{"formula": "Bi4Ba8O17", "sg": "P1", "xc": "r²SCAN", "k²_max (thickness-shear mode) [%]": 1.2, "maximum e31,f [C m⁻²]": 0.45, "maximum energy harvesting figure of merit [GPa]": 1.0}